When Ni3Sn4 in C2/m is calculated with r²SCAN + spin-orbit coupling (remark: not checked against measurements), the xx component of the squared Drude plasma energy, along a is 16.8 eV², the squared Drude plasma energy, yy, along b is 33.0 eV² and the (ħω_p,zz)² is 20.3 eV².